Computed values

At the HISS level, pentacopper silicide (Cu$_5$Si) (space group P$\bar{6}$2m) (-3% [11$\bar{2}$0] uniaxial strain, lateral dimensions fixed) shows an electronic density of states near the Fermi level (within about 0.2 eV) of 0.210 states/eV per atom, a strain energy per atom of 5.960 meV/atom and an axial stress under uniaxial loading (tensile positive) of -5.402 GPa.
According to BEEF-vdW, Ba2InSi3 (space group Cm) has an electronic density of states near the Fermi level (within about 0.2 eV) of 0.326 states/eV per atom.
According to r²SCAN, Sr2ScWS3O3 (space group Cm) (remark: doubtful: a missing or small moment may come from starting with too little spin, or none) has an electronic density of states near the Fermi level (within about 0.2 eV) of 0.256 states/eV per atom.
At the rev-vdW-DF2 level, ZnSbAs (space group P3m1) (on the lattice of HgSbAs) shows an electronic density of states near the Fermi level (within about 0.2 eV) of 0.351 states/eV per atom and an average Fermi velocity of 7.182 10⁵ m/s.
At the GGA-PBEsol level, Al3Sn (space group Pm-3m) shows an electronic density of states near the Fermi level (within about 0.2 eV) of 0.420 states/eV per atom, a ħω_p (directional average) of 11.38 eV and a ρ × λ (directional average) of 5.695 10⁻¹⁶ Ω m².
At the r²SCAN level, FeCoSi$_2$ (space group P4/mmm) shows an electronic density of states near the Fermi level (within about 0.2 eV) of 0.363 states/eV per atom, an average Fermi velocity of 4.117 10⁵ m/s, a spin polarization ratio near the Fermi energy of 68.25 % and a max. atomic spin moment m$_s$ of 0.707 Bohr magnetons.
At the r2SCAN+rVV10 level, vanadium disilicide (VSi$_2$) (space group Fddd) ((100)-plane biaxial strain: -1.5%) shows an electronic density of states near the Fermi level (within about 0.2 eV) of 0.438 states/eV per atom, a strain energy per atom of 8.311 meV/atom and a mean biaxial stress (tension positive) of -7.414 GPa.
According to HSEsol, ordered EuFe$_2$As$_{0.5}$P$_{1.5}$ (space group Amm2) (remark: doubtful) has an electronic density of states near the Fermi level (within about 0.2 eV) of 0.280 states/eV per atom.
According to optB88-vdW, MgCuAl (space group Imma) (pressurized to 15 GPa) has an electronic density of states near the Fermi level (within about 0.2 eV) of 0.205 states/eV per atom.
At the GGA-PBEsol level, ordered Mg$_{0.4}$Hg$_{0.6}$O (space group I4/mmm) shows an electronic density of states near the Fermi level (within about 0.2 eV) of 0.274 states/eV per atom.
According to SCAN, PbGe$_2$Si$_5$ (space group P3m1) has an electronic density of states near the Fermi level (within about 0.2 eV) of 0.186 states/eV per atom.
According to r2SCAN+rVV10, In$_2$GaB$_6$ (space group R$\bar{3}$m) has an electronic density of states near the Fermi level (within about 0.2 eV) of 0.230 states/eV per atom.
According to PBEsol+D3(BJ), BaSr3Zn2 (space group P4mm) has an electronic density of states near the Fermi level (within about 0.2 eV) of 0.796 states/eV per atom.
At the LDA level, tungsten (W) (space group P6/mmm) shows an electronic density of states near the Fermi level (within about 0.2 eV) of 1.241 states/eV per atom and an average Fermi velocity of 3.994 10⁵ m/s.
At the LDA level, Ta$_4$MoC$_4$ (space group I4/m) shows an electronic density of states near the Fermi level (within about 0.2 eV) of 0.251 states/eV per atom.
According to GGA-PBEsol, AgB (space group R$\bar{3}$m) has an electronic density of states near the Fermi level (within about 0.2 eV) of 0.279 states/eV per atom.
According to LDA, HfSnS$_2$Se$_2$ (space group Cm) (-1.5% axial strain in the [001] direction) has an electronic density of states near the Fermi level (within about 0.2 eV) of 0.218 states/eV per atom.
According to HSEsol+SOC, CaAg3Si2 (space group Cmmm) (on the lattice of CaAg3Ga2) has an electronic density of states near the Fermi level (within about 0.2 eV) of 0.262 states/eV per atom.
At the r²SCAN level, CrCu$_3$ (space group Pm$\bar{3}$m) (remark: not the ground state) shows an electronic density of states near the Fermi level (within about 0.2 eV) of 0.414 states/eV per atom, an average Fermi velocity of 5.407 10⁵ m/s, a spin polarization ratio near the Fermi energy of -16.74 % and a max. atomic spin moment m$_s$ of 3.649 Bohr magnetons.
At the mBEEF level, ordered Al$_{0.8}$Ga$_{0.2}$ (space group I4/m) shows an electronic density of states near the Fermi level (within about 0.2 eV) of 0.382 states/eV per atom.
At the HSE level, WZrS2Se2 (space group P3m1) shows an electronic density of states near the Fermi level (within about 0.2 eV) of 0.194 states/eV per atom.
At the GGA-PBEsol level, Cd2SnPbGe2P2As2 (space group P1) (+1.6% biaxial strain in the (100) plane, other dimensions held) shows an electronic density of states near the Fermi level (within about 0.2 eV) of 0.136 states/eV per atom, a strain energy per atom of 4.515 meV/atom and a mean biaxial stress (tension positive) of 1.819 GPa.
At the GGA-PBEsol level, V3Ir5 (space group Amm2) shows an electronic density of states near the Fermi level (within about 0.2 eV) of 0.780 states/eV per atom.
At the LDA level, TaHf$_4$VC$_3$ (space group P3m1) shows an electronic density of states near the Fermi level (within about 0.2 eV) of 0.943 states/eV per atom and a max. atomic spin moment m$_s$ of 0.001 Bohr magnetons.
According to r²SCAN, HfVC (space group Pmn2$_1$) has an electronic density of states near the Fermi level (within about 0.2 eV) of 0.644 states/eV per atom, a ħω_p (directional average) of 3.719 eV and a ρ × λ (directional average) of 11.96 10⁻¹⁶ Ω m².
At the HSE level, Ti$_5$Pt$_3$ (space group Im$\bar{3}$m) (at the lattice parameters of Ti$_5$Rh$_3$) shows an electronic density of states near the Fermi level (within about 0.2 eV) of 0.576 states/eV per atom.
At the r²SCAN level, PdSn$_4$ (space group Ccce) shows an electronic density of states near the Fermi level (within about 0.2 eV) of 0.325 states/eV per atom.
At the r²SCAN level, tantalum digermanide (TaGe$_2$) (space group Fddd) shows an electronic density of states near the Fermi level (within about 0.2 eV) of 0.293 states/eV per atom, a ħω_p (directional average) of 4.134 eV and a ρ × λ (directional average) of 18.77 10⁻¹⁶ Ω m².
According to HSE, Ca$_2$N$_2$H (space group C2/c) (at the lattice parameters of Ba$_2$N$_2$H) (remark: doubtful: the k-mesh, or the interpolation on it, may be too coarse) has an electronic density of states near the Fermi level (within about 0.2 eV) of 0.183 states/eV per atom.
According to rVV10, Hf2CoN (space group Cmcm) (-2.4% uniaxial strain along [010]) has an electronic density of states near the Fermi level (within about 0.2 eV) of 0.697 states/eV per atom.
At the SOGGA level, PtIn4 (space group Pm-3m) (on the lattice of CoIn4) shows an electronic density of states near the Fermi level (within about 0.2 eV) of 0.425 states/eV per atom.
According to HSEsol, IrNi$_2$InB (space group P4/mmm) has an electronic density of states near the Fermi level (within about 0.2 eV) of 0.353 states/eV per atom.